amorphous InGaZnO4 of low density (4.75 g/cm³), O atom (bonded to 2 In, 1 Ga and 1 Zn; 3.06 Å from the defect) at interstitial H (charge -1; as a hydroxyl; nearest metals Zn at 2.5 Å, In at 2.6 Å, Zn at 2.6 Å, In at 3.0 Å and Zn at 3.0 Å)
functional: LAK on r2SCAN geometries
remark: such values missed their lab check; a learned potential made the glass; it may ionize in a larger cell; metals trap two of the electrons, and in HSE06 such forms are almost never as stable as charge +1
quadrupole coupling C_Q of ¹⁷O: -2.36 MHz